With ωB97X-D3(BJ), we obtain for the gas-phase conversion of BI(CH3)2 to BI2CH3 via protonolysis by HI with release of CH4 an entropy of activation at 298 K with respect to the free reactants (singlet channel, 1 bar standard state) of -159.1 J/(mol K) and a change in zero-point energy on going from the free reactants to the singlet transition state of 6.6 kJ/mol.
Calculations on the reaction of gaseous SiH2I2 with Si(CH3)3(N(CH3)2) to give SiH2IN(CH3)2 and SiI(CH3)3 with ωB97X-D3(BJ) yield an entropy of activation at 298 K with respect to the free reactants (singlet channel, 1 bar standard state) of -222.7 J/(mol K) and a change in zero-point energy on going from the free reactants to the singlet transition state of 14.5 kJ/mol.
Calculations on the gas-phase conversion of SiHI2N(CH3)2 to SiI3N(CH3)2 via protonolysis by HI with release of H2 with ωB97X-D3(BJ) yield an entropy of activation at 298 K with respect to the free reactants (singlet channel, 1 bar standard state) of -157.0 J/(mol K) and a change in zero-point energy on going from the free reactants to the singlet transition state of 3.0 kJ/mol.
With ωB97X-D3(BJ), we obtain for gas-phase ligand exchange between MoF5 and BCl3 to form MoClF4 and BCl2F an entropy of activation at 298 K and 1 bar (doublet pathway, from separated reactants) of -176.4 J/(mol K) and a ZPE contribution to ΔH‡ relative to the separated reactants on the doublet surface of 2.6 kJ/mol.
Calculations on the gas-phase ligand exchange Cp2MoH2 + SiCl4 → Cp2Mo(H)Cl + SiHCl3 with ωB97X-D3(BJ) yield an entropy of activation at 298 K with respect to the free reactants (singlet channel, 1 bar standard state) of -166.5 J/(mol K) and a change in zero-point energy on going from the free reactants to the singlet transition state of 3.5 kJ/mol.
Calculations on gas-phase ligand exchange between GeCl4 and SiF4 to form GeCl3F and SiClF3 with ωB97X-D3(BJ) yield an entropy of activation at 298 K with respect to the free reactants (singlet channel, 1 bar standard state) of -152.7 J/(mol K) and a change in zero-point energy on going from the free reactants to the singlet transition state of 1.5 kJ/mol.
With ωB97X-D3(BJ), we obtain for the gas-phase conversion of Si(CH3)2(OH)2 to Si(CH3)(OH)3 via protonolysis by H2O with release of CH4 an entropy of activation at 298 K with respect to the free reactants (singlet channel, 1 bar standard state) of -172.1 J/(mol K) and a change in zero-point energy on going from the free reactants to the singlet transition state of 4.5 kJ/mol.
With ωB97X-D3(BJ), we obtain for the gas-phase protolysis MoHCp(CO)3 + N2H4 → Mo(NH2NH)Cp(CO)3 + H2 an entropy of activation at 298 K with respect to the free reactants (singlet channel, 1 bar standard state) of -156.5 J/(mol K) and a change in zero-point energy on going from the free reactants to the singlet transition state of -13.2 kJ/mol.
Calculations on the gas-phase conversion of Nb(CH3)3Cl2 to Nb(NH2NH)(CH3)2Cl2 via protonolysis by N2H4 with release of CH4 with ωB97X-D3(BJ) yield an entropy of activation at 298 K with respect to the free reactants (singlet channel, 1 bar standard state) of -206.8 J/(mol K) and a change in zero-point energy on going from the free reactants to the singlet transition state of 5.7 kJ/mol.
With ωB97X-D3(BJ), we obtain for the formation of Ru(NH2NH)(OH)F4 from RuOF4 and N2H4 via gas-phase addition (remark: spin-contaminated) an entropy of activation at 298 K with respect to the free reactants (singlet channel, 1 bar standard state) of -136.9 J/(mol K) and a change in zero-point energy on going from the free reactants to the singlet transition state of -6.6 kJ/mol.
Calculations on the gas-phase protolysis AlH(CH3CH(CH3)O)(CH3) + H2 → AlH2(CH3CH(CH3)O) + CH4 with ωB97X-D3(BJ) yield an entropy of activation at 298 K with respect to the free reactants (singlet channel, 1 bar standard state) of -112.8 J/(mol K) and a change in zero-point energy on going from the free reactants to the singlet transition state of 12.4 kJ/mol.
With ωB97X-D3(BJ), we obtain for gas-phase abstraction from BCl3 by GeH3 to form BCl2 and GeH3Cl an entropy of activation at 298 K and 1 bar (doublet pathway, from separated reactants) of -140.1 J/(mol K) and a ZPE contribution to ΔH‡ relative to the separated reactants on the doublet surface of 6.4 kJ/mol.
Calculations on the gas-phase addition WOCl4 + HCOOH → W(HCOO)(OH)Cl4 with ωB97X-D3(BJ) yield an entropy of activation at 298 K with respect to the free reactants (singlet channel, 1 bar standard state) of -159.1 J/(mol K) and a change in zero-point energy on going from the free reactants to the singlet transition state of -2.7 kJ/mol.
Calculations on the gas-phase reaction EtCpRh(CO)2 + HCl → RhCl(CO)2 + EtCpH (EtCpH: 1-ethylcyclopentadiene) with ωB97X-D3(BJ) yield an entropy of activation at 298 K with respect to the free reactants (singlet channel, 1 bar standard state) of -146.4 J/(mol K) and a change in zero-point energy on going from the free reactants to the singlet transition state of -1.7 kJ/mol.
With ωB97X-D3(BJ), we obtain for the gas-phase conversion of SiHCl2F to SiCl2F2 via protonolysis by HF with release of H2 an entropy of activation at 298 K with respect to the free reactants (singlet channel, 1 bar standard state) of -145.2 J/(mol K) and a change in zero-point energy on going from the free reactants to the singlet transition state of -1.3 kJ/mol.
Calculations on gas-phase ligand exchange between SiBr2(CH3)2 and Al(CH3)3 to form SiBr(CH3)3 and Al(CH3)2Br with ωB97X-D3(BJ) yield an entropy of activation at 298 K with respect to the free reactants (singlet channel, 1 bar standard state) of -198.2 J/(mol K) and a change in zero-point energy on going from the free reactants to the singlet transition state of 10.4 kJ/mol.